First-principles data

[r2SCAN] monoclinic HfO2 [P2_1/c], C_O-N_O pair, O site (3 × Hf, 2.04–2.14 Å), q = +3 (remark: such values missed their lab check, which had only other elements; the frozen core may make Hf's shifts 10 to 20% too large): Hf 4f binding energy shift relative to defect-free bulk in the initial-state approximation (single atom 2.2 Å from the defect centre) = 0.99 eV, Hf 4f binding energy shift relative to defect-free bulk in the initial-state approximation (single atom 2.6 Å from the defect centre) = 0.64 eV, Hf 4f binding energy shift relative to defect-free bulk in the initial-state approximation (single atom 3.0 Å from the defect centre) = 0.80 eV, Hf 4f binding energy shift relative to defect-free bulk in the initial-state approximation (single atom 3.1 Å from the defect centre) = 0.92 eV, Hf 4f binding energy shift relative to defect-free bulk in the initial-state approximation (single atom 3.5 Å from the defect centre) = 0.79 eV